Simulation summary

crystal & symmetry & system & functional & remark & result \\
\hline
YCo3Cu2 & P6/mmm & double counting: fixed, bands: r2scan, kelvin: 600 & r2SCAN+DMFT at 600 K with a fixed double counting, paramagnetic & - & paramagnet's gap by DMFT 0.0 eV; paramagnet's largest lasting local moment along one axis by DMFT 0.72 μB; largest instantaneous local moment along one axis by DMFT 1.53 μB \\
Ca2Pd5Au2Bi & P4/mbm & - & r2SCAN+DMFT at 600 K with a fixed double counting, paramagnetic & - & paramagnet's gap by DMFT 0.0 eV; mass enhancement by DMFT 1.01; electronic heat capacity coefficient γ by DMFT, per formula unit 5.2 mJ/(mol K²); largest instantaneous local moment along one axis by DMFT 0.54 μB; paramagnet's largest lasting local moment along one axis by DMFT 0.01 μB \\
Ge$_{3}$LuSc$_{2}$V$_{3}$ & Immm & double counting: fixed, bands: pbesol, kelvin: 600 & PBEsol+DMFT at 600 K with a fixed double counting, paramagnetic & - & paramagnet's gap by DMFT 0.0 eV; mass enhancement by DMFT 1.50; electronic heat capacity coefficient γ by DMFT, per formula unit 45.7 mJ/(mol K²); paramagnet's largest lasting local moment along one axis by DMFT 1.18 μB; largest instantaneous local moment along one axis by DMFT 2.21 μB \\
C$_{3}$LiN$_{8}$NaTi$_{3}$ & Cm & double counting: fixed, bands: r2scan, kelvin: 600 & r2SCAN+DMFT at 600 K with a fixed double counting, paramagnetic & - & paramagnet's gap by DMFT 0.0 eV; paramagnet's largest lasting local moment along one axis by DMFT 0.64 μB; largest instantaneous local moment along one axis by DMFT 1.43 μB \\
CrFe$_{9}$Mn$_{6}$Ti$_{6}$Zr$_{2}$ & R$\bar{3}$m & double counting: fixed, bands: pbesol, kelvin: 600 & PBEsol+DMFT at 600 K with a fixed double counting, paramagnetic & - & paramagnet's gap by DMFT 0.0 eV; mass enhancement by DMFT 2.05; electronic heat capacity coefficient γ by DMFT, per formula unit 211.0 mJ/(mol K²); paramagnet's largest lasting local moment along one axis by DMFT 1.08 μB; largest instantaneous local moment along one axis by DMFT 2.34 μB \\
MnNbSi & P$\bar{6}$2m & double counting: fixed, bands: r2scan, kelvin: 600 & r2SCAN+DMFT at 600 K with a fixed double counting, paramagnetic & - & paramagnet's gap by DMFT 0.0 eV; paramagnet's largest lasting local moment along one axis by DMFT 0.75 μB; largest instantaneous local moment along one axis by DMFT 2.05 μB \\
HfTi2Nb5Se12 & P321 & j: 0.1, double counting: fixed, bands: r2scan, kelvin: 600 & r2SCAN+DMFT at 600 K with J = 0.1 eV and a fixed double counting, paramagnetic & - & paramagnet's gap by DMFT 0.0 eV; paramagnet's largest lasting local moment along one axis by DMFT 0.61 μB; largest instantaneous local moment along one axis by DMFT 1.59 μB \\
GeNiO$_{12}$Ru$_{2}$Sm$_{2}$ & P312 & double counting: following, kelvin: 600 & PBEsol+DMFT at 600 K, paramagnetic & 4f levels left out; 4f moments left out & paramagnet's gap by DMFT 0.8 eV; paramagnet's largest lasting local moment along one axis by DMFT 2.42 μB; largest instantaneous local moment along one axis by DMFT 2.73 μB \\